Simulation summary

We ran r2SCAN+U on triclinic CuFeNbO<sub>6</sub> (space group P-1, #2) and found that its largest atomic moment is 3.93 μB, its magnetisation is 0.00 T and its lead of parallel spins over the best other order is -104 meV per magnetic atom.
We ran DFT (r2SCAN) on monoclinic KNiO<sub>2</sub> (space group C2/m, #12) (remark: the magnetic order is undecided) and found that its largest atomic moment is 0.68 μB, its magnetisation is 0.00 T and its lead of parallel spins over the best other order is -0.4 meV per magnetic atom.
We ran r2SCAN+U on Fe2OF4 (space group P21/c) and found that its largest atomic moment is 4.01 μB, its magnetisation is 0.00 T and its lead of parallel spins over the best other order is -156 meV per magnetic atom.
We ran DFT (r2SCAN) on BaCo4Pt2 (space group P-3) (remark: the magnetic order is undecided) and found that its largest atomic moment is 2.02 μB, its magnetisation is 0.69 T, its size of the spin polarisation at Fermi level is 56 % and its lead of parallel spins over the best other order is 0.0 meV per magnetic atom.
We ran DFT (r2SCAN) on LaVMn2 (space group P-3m1) and found that its largest atomic moment is 3.46 μB, its magnetisation is 0.00 T and its size of the spin polarisation at Fermi level is 0.00 %.
We ran r2SCAN+rVV10 on Nb2Se5 (space group R-3m) (remark: the magnetic order is undecided) and found that its largest atomic moment is 0.25 μB, its magnetisation is 0.03 T, its size of the spin polarisation at Fermi level is 3 % and its lead of parallel spins over the best other order is 0.0 meV per magnetic atom.
When cubic Mn<sub>2</sub>Ni<sub>2</sub>SbTe (space group F-43m, #216) is calculated with DFT (r2SCAN), the largest atomic moment is 4.01 μB, the magnetisation is 1.00 T, the size of the spin polarisation at Fermi level is 99 % and the lead of parallel spins over the best other order is 94 meV per magnetic atom.
We ran r2SCAN+U on Cu5O4 (space group Pmmm) and found that its largest atomic moment is 0.63 μB, its magnetisation is 0.00 T and its lead of parallel spins over the best other order is -26 meV per magnetic atom.
We ran r2SCAN+U on orthorhombic Tb<sub>2</sub>CuO<sub>4</sub> (space group Cmce, #64) (remark: 4f moments left out) and found that its largest atomic moment is 0.57 μB, its magnetisation is 0.00 T and its lead of parallel spins over the best other order is -159 meV per magnetic atom.
We ran r2SCAN+U on monoclinic CrSi<sub>2</sub>O<sub>5</sub> (space group C2/m, #12) and found that its largest atomic moment is 2.92 μB, its magnetisation is 0.00 T and its lead of parallel spins over the best other order is -157 meV per magnetic atom.
We ran DFT (PBEsol) on hexagonal FeRu (space group P6<sub>3</sub>/mmc, #194) and found that its largest atomic moment is 1.30 μB, its magnetisation is 0.00 T, its size of the spin polarisation at Fermi level is 0.00 % and its lead of parallel spins over the best other order is -27 meV per magnetic atom.
We ran DFT (r2SCAN) on orthorhombic CaMnTiN<sub>3</sub> (space group Cmcm, #63) and found that its largest atomic moment is 2.96 μB, its magnetisation is 0.00 T and its lead of parallel spins over the best other order is -186 meV per magnetic atom.
When triclinic RuTaO<sub>5</sub> (space group P-1, #2) is calculated with r2SCAN+rVV10, the largest atomic moment is 1.29 μB, the magnetisation is 0.00 T and the lead of parallel spins over the best other order is -99 meV per magnetic atom.
We ran r2SCAN+U on AuCrF3 (space group P-1) (remark: the magnetic order is undecided) and found that its largest atomic moment is 2.51 μB, its magnetisation is 0.01 T, its size of the spin polarisation at Fermi level is 12 % and its lead of parallel spins over the best other order is -5 meV per magnetic atom.
We ran DFT (r2SCAN) on YFeSi (space group P4/nmm) and found that its largest atomic moment is 2.76 μB, its magnetisation is 0.63 T, its size of the spin polarisation at Fermi level is 19 % and its lead of parallel spins over the best other order is 7 meV per magnetic atom.
Experimentally, Cr3S4 (C2/m) has an ordered moment of 2.3 μB (monoclinic, for Cr, neutron diffraction). We ran DFT (r2SCAN) on brezinaite (Cr3S4) (space group C2/m) and found that its largest atomic moment is 3.23 μB, its magnetisation is 0.00 T and its lead of parallel spins over the best other order is -5 meV per magnetic atom.
When CoGe7 (space group P4/mmm) is calculated with DFT (r2SCAN) (remark: the magnetic order is undecided), the largest atomic moment is 0.90 μB, the magnetisation is 0.07 T, the size of the spin polarisation at Fermi level is 11 % and the lead of parallel spins over the best other order is 3 meV per magnetic atom.
When tetragonal BaNiN (space group P4<sub>2</sub>/mmc, #131) is calculated with DFT (r2SCAN) (remark: the magnetic order is undecided), the largest atomic moment is 0.10 μB, the magnetisation is 0.03 T, the size of the spin polarisation at Fermi level is 7 % and the lead of parallel spins over the best other order is 1 meV per magnetic atom.
When monoclinic Ni<sub>3</sub>Fe<sub>8</sub>TeO<sub>18</sub> (space group Pc, #7) is calculated with r2SCAN+U, the largest atomic moment is 3.90 μB, the magnetisation is 0.00 T and the lead of parallel spins over the best other order is -175 meV per magnetic atom.
When monoclinic EuNi<sub>3</sub>N<sub>3</sub> (space group C2/c, #15) is calculated with DFT (r2SCAN), the largest atomic moment is 6.44 μB, the magnetisation is 0.00 T, the size of the spin polarisation at Fermi level is 0.00 % and the lead of parallel spins over the best other order is -4.1 meV per magnetic atom.
We ran r2SCAN+rVV10 on triclinic Au<sub>2</sub>(O<sub>2</sub>)F<sub>6</sub> (space group P-1, #2) and found that its largest atomic moment is 0.57 μB, its magnetisation is 0.00 T and its lead of parallel spins over the best other order is -21 meV per magnetic atom.
We ran r2SCAN+U on LiBa4MnWTeO12 (space group R3m) and found that its largest atomic moment is 4.20 μB, its magnetisation is 0.00 T and its lead of parallel spins over the best other order is -8 meV per magnetic atom.
We ran r2SCAN+U on monoclinic ZnPdV<sub>2</sub>O<sub>6</sub> (space group C2/m, #12) (remark: the magnetic order is undecided) and found that its largest atomic moment is 0.72 μB, its magnetisation is 0.18 T and its lead of parallel spins over the best other order is 0.0 meV per magnetic atom.
When Sr3La3CoPd5As6 (space group P31m) is calculated with DFT (r2SCAN) (remark: the magnetic order is undecided), the largest atomic moment is 1.77 μB, the magnetisation is 0.05 T, the size of the spin polarisation at Fermi level is 15 % and the lead of parallel spins over the best other order is 0.0 meV per magnetic atom.